With PBEsol ΔSCF on r2SCAN+rVV10 geometries, we obtain for an As atom (bonded to 3 H, and to Ni of the surface) of intact adsorbed AsH3 on bare NiSi(010), in the setting Pnma, whose b is the shortest axis (coverage 0.89 per nm²) (remark: not checked against measurements; the thin slab distorts; the surface is metastable, as it has a lower form; at best metastable, as a reacted form is lower) a ΔBE(As 3d5/2) vs. As bonded to 3 H in gas-phase AsH<sub>3</sub>, after adding the work function Φ of the adsorbate-free surface of -1.61 eV. Calculations on a surface As atom (bonded to 3 Ga, and to Hf of the adsorbate; 0.2 Å below the adsorbate-free surface's top heavy atom; one of 2 alike) beside intact adsorbed HfCl4 on bare GaAs(110) (coverage 0.74 per nm²) with r2SCAN ΔSCF on r2SCAN+rVV10 geometries (remark: its lab check passed, but had no case like this) yield a ΔE<sub>B</sub>(As 3d5/2) relative to the substrate line of -0.11 eV, an initial-state As 3d5/2 chemical shift referenced to the substrate signal of -0.24 eV and a final-state relaxation term in BE(As 3d5/2) − BE(substrate As 3d5/2) of 0.13 eV. With RPBE ΔSCF on r2SCAN+rVV10 geometries, we obtain for an As atom (bonded to 3 Rh of the surface) of reacted AsH3 (split into As (on Rh) and 3 × H (on Rh)) on bare Rh(111) (coverage 1.01 per nm²) (remark: not checked against measurements; other products may be lower) a ΔBE(As 3d5/2) vs. As bonded to 3 H in gas-phase AsH<sub>3</sub>, after adding the work function Φ of the adsorbate-free surface of -3.35 eV. Calculations on an As atom (bonded to 3 H, and to Ti of the surface) of intact adsorbed AsH3 on bare TiN(100) (coverage 0.86 per nm²) with PBEsol ΔSCF on r2SCAN+rVV10 geometries (remark: not checked against measurements) yield a ΔBE(As 3d5/2) vs. As bonded to 3 H in gas-phase AsH<sub>3</sub>, after adding the work function Φ of the adsorbate-free surface of -2.43 eV.